Calculated properties

Compound & Space group & System & Method & Distance from He to its nearest atom (at the core) [Å] & Löwdin charge of He (at the core) [e] & Distance of its best site from the core's centre [Å] & Excess Voronoi volume of its best site in the clean core [%] \\
\hline
Pt & Fm-3m & interstitial He at the 1/2⟨110⟩ 60° dislocation, Burgers vector 1/2⟨110⟩, line along ⟨110⟩, glide plane (111), one defect per 8.3 Å of line & DFT (PBEsol) & 2.05 & 0.05 & 2.5 & 4.7 \\